Computed values

Ag diffusion along the Σ11 (113)[1-10] symmetric tilt grain boundary in fcc Cu by r²SCAN (remark: this method missed its lab check) → E_seg relative to the most stable bulk Cu site (negative = bound) -0.25 eV